At the DFT-HSE06 level, a neutral Ti-on-Al antisite in Ti6Al2N in P-3m1 (27-atom cell, from the pure elements) (remark: doubtful: it includes the strain energy of another functional's geometry) shows a defect formation enthalpy ΔH_f of 1.3 eV.